First-principles data

With GAM, we obtain for RuCo$_2$NiAl$_2$ (P3m1) a calculated energy band gap of 0.00 eV.
With SG4, we obtain for AgLi2AsTe4 (I-42m) a formation enthalpy of -0.21 eV atom⁻¹.